Computed values

[DFT-r2SCAN] Ni₃Ge₂ in R3̄m, (011̄2)-oriented surface, NM calculation: work function = 4.84 eV
[DFT-r2SCAN] CeMnFeB₆ in Pbam, (0 4 1)-oriented surface: work function = 3.70 eV
[DFT-r2SCAN] Ta2RuSi in P42/n, (100) surface: work function = 4.54 eV
[DFT-r2SCAN] NiPd₂Zn in Fm3̄m, (2 1 3)-oriented surface: work function = 4.52 eV
[DFT-r2SCAN] Hf₂Mn₃Al in R3̄m, (213̄1)-oriented surface: work function = 3.74 eV
[DFT-PBEsol] TaCoAs₂ in Pnma, (1 0 0)-oriented surface, NM calculation: work function = 4.32 eV
[DFT-r2SCAN] BaTi₂Sb₂ in I4/mmm, (1 0 3)-oriented surface: work function = 3.38 eV
[DFT-r2SCAN] Mo₃Mn in Fm3̄m, (3 3 1)-oriented surface: work function = 4.29 eV
[DFT-r2SCAN] BaMgPb in P4/nmm, (0 0 1)-oriented surface: work function = 1.72 eV
[DFT-r2SCAN] MnCr₂VTe₆ in R3̄, (21̄1̄3)-oriented surface: work function = 5.10 eV
[DFT-r2SCAN] TiNbMn4SnSb in P4/mmm, (103) surface: work function = 3.64 eV
[DFT-r2SCAN] tetragonal WSi2 in I4/mmm, (101) surface: work function = 5.12 eV [measured: WSi2 (I4/mmm): work function = 4.62 eV]
[DFT-r2SCAN] W₃Al₈ in C2/m, (3 1 2̄)-oriented surface: work function = 4.58 eV
[r2SCAN+rVV10] cobalt ditelluride in Pa3̄, (2 1 0)-oriented surface: work function = 4.88 eV
[DFT-r2SCAN] Fe₂Co₃Ge in P3̄m1, (011̄2)-oriented surface: work function = 4.79 eV
[DFT-r2SCAN] Li₂NiN in P3̄m1, (101̄0)-oriented surface: work function = 2.29 eV
[DFT-r2SCAN] MnFe2 in I4/mmm, (100) surface: work function = 3.74 eV
[DFT-PBEsol] Zr₂Nb₄Mn₇ in R3̄m, (202̄5)-oriented surface, NM calculation: work function = 4.31 eV
[DFT-r2SCAN] YCo₂NiZn₂ in Cmmm, (1 0 0)-oriented surface: work function = 4.01 eV
[DFT-r2SCAN] IrAl₂ in Fm3̄m, (1 1 1)-oriented surface: work function = 4.27 eV
[DFT-r2SCAN] CaCo2N2 in P-3m1, (01-11) surface: work function = 2.90 eV
[DFT-r2SCAN] MnRu₃ in Pmmn, (2 0 1)-oriented surface: work function = 4.67 eV
[DFT-r2SCAN] Ba₂Cu₅O₁₀ in P2/m, (1 1 2̄)-oriented surface: work function = 5.65 eV
[DFT-r2SCAN] VO2(B) in C2/m, (001) surface: work function = 5.08 eV [measured: VO2 (P21/c): work function = 4.81 eV]